First-principles data

ZrPbK2Se4 [No. 10]
functional: r2SCAN
lattice parameter a: 7.464 Å
unit cell dimension b: 4.138 Å
lattice parameter c: 7.874 Å

Ag2CrO2, (10-10) film, about 10 Å thick
functional: PBEsol
lattice parameter a: 2.909 Å
unit cell dimension b: 8.667 Å
average nearest-neighbor distance ⟨dNN⟩: 2.036 Å
distance between the outermost atomic planes: 9.235 Å

AlGa6P2As5 [No. 8]
functional: r2SCAN
lattice parameter a: 17.27 Å
unit cell dimension b: 3.967 Å
lattice parameter c: 9.707 Å

NbRu2Al [Fm-3m], Pt substituting for Ru, 1 in 16
functional: r2SCAN
lattice parameter a: 6.164 Å
average distance from the dopant site to its 8 nearest neighbors: 2.700 Å
volume change per atom: 0.412 %

Sn4Rh6La [No. 187]
functional: r2SCAN
lattice parameter a: 7.568 Å
lattice parameter c: 4.091 Å

Ni8Fe3Mn [No. 22]
functional: PBEsol
lattice parameter a: 4.929 Å
unit cell dimension b: 7.053 Å
lattice parameter c: 14.86 Å

Hf5C4N [C2/m], Ti substituting for Hf (site 1 of 3), 1 in 15
functional: r2SCAN
lattice parameter a: 5.637 Å
unit cell dimension b: 16.27 Å
lattice parameter c: 3.253 Å
average distance from the dopant site to its 6 nearest neighbors: 2.259 Å
volume change per atom: -1.146 %

Fe3PuB2 [No. 191], La-on-Pu substitution, 25% La substitution
functional: PBEsol
remark: doubtful
lattice parameter a: 5.116 Å
lattice parameter c: 2.816 Å
average distance from the dopant site to its 20 nearest neighbors: 2.941 Å
volume change per atom: 1.834 %

Sn4MgTe5 [No. 12], In-on-Sn substitution (site 2 of 2), 1/12 substitution
functional: PBEsol
lattice parameter a: 7.604 Å
unit cell dimension b: 4.395 Å
lattice parameter c: 18.16 Å
average distance from the dopant site to its 6 nearest neighbors: 3.137 Å
volume change per atom: -0.285 %

Al5CuTi4 [No. 156], Zn-on-Al substitution (site 4 of 5), 1/20 substitution
functional: r2SCAN
lattice parameter a: 2.872 Å
lattice parameter c: 22.30 Å
average distance from the dopant site to its 12 nearest neighbors: 2.791 Å
volume change per atom: -0.126 %

Ni4PtZr [No. 216]
functional: r2SCAN
lattice parameter a: 6.725 Å
density: 11.38 g/cm3
average nearest-neighbor distance ⟨dNN⟩: 2.503 Å
mean bond length at the Ni site for 6-fold coordination: 2.378 Å

BeAg2SiTe4 [I-4]
functional: r2SCAN
lattice parameter a: 6.263 Å
lattice parameter c: 11.45 Å

AgLaMg2 [No. 216], Sr-on-La substitution, 1/8 substitution
functional: r2SCAN
lattice parameter a: 7.343 Å
average distance from the dopant site to its 8 nearest neighbors: 3.216 Å
volume change per atom: 0.844 %

In6Pt4Ba [No. 187], Al-on-In substitution (12-fold site), 1/18 substitution
functional: r2SCAN
lattice parameter a: 7.805 Å
lattice parameter c: 4.440 Å
average distance from the dopant site to its 12 nearest neighbors: 3.083 Å
volume change per atom: -0.930 %

Ti4MgS8 [No. 166], Cl-on-S substitution (3-fold site), 1/32 substitution
functional: r2SCAN
lattice parameter a: 6.850 Å
lattice parameter c: 18.49 Å
average distance from the dopant site to its 3 nearest neighbors: 2.600 Å
volume change per atom: 0.142 %

CoZrSi [No. 11]
functional: r2SCAN
lattice parameter a: 6.340 Å
unit cell dimension b: 3.831 Å
lattice parameter c: 10.86 Å